DFT results

Within ωB97X-D3(BJ), gaseous Sn(OtBu)3⁻ (singlet, anion of: tris(tert-butoxo)tin) is found to have a ZPVE of 10.233 eV.
Within scalar-relativistic PBE0, the lithium–arsenic neutral-atom pair in isolation (lowest potential curve found, separated-atom asymptote set to zero) (remark: not checked against measurements) is found to have a V(r = 0.8 Å) of 49.83 eV, a V(r = 0.9 Å) of 31.97 eV, a V(r = 1 Å) of 21.32 eV, a V(r = 1.1 Å) of 14.65 eV, a V(r = 1.2 Å) of 10.27 eV and a V(r = 1.3 Å) of 7.276 eV.
the loss of Cl⁻ from NbCl4 on gas-phase electron attachment to leave neutral NbCl3 was studied in CCSD(T)//ωB97X-D3(BJ) (remark: not checked against measurements), where its reaction threshold energy from thermochemistry at 0 K equals 0.57 eV.
The reaction Si-H* + aniline → Si-NHPh* + H2 on α-cristobalite SiO2(101) slab with 4.9 Si-H terminations per nm² of surface (10 Pa gas pressure, 1.63 nm² cell) was studied in transition-state theory on ωB97M-V//r²SCAN+rVV10 (remark: not checked against measurements), where its decadic logarithm of the rate constant for release of the gaseous product from the surface in s⁻¹ at 250 °C equals 12.0.